Cu2GaAlO4 (space group P-3m1) by SevenNet-0+D3(BJ) (machine-learned potential) => min. optical phonon freq. at Γ (imag. as negative) 47.76 cm^-1
colquiriite-type LiCaVF6 by GGA-PBE => calculated electronic band gap 0.26 eV
Mo (space group I4/mmm) by PET-OMat-S (machine-learned potential) => max. Γ phonon freq. (computed cell) 287.7 cm^-1
ScInAlN3 (space group I4mm) by mBJ (remark: doubtful) => m_e* 0.47 mₑ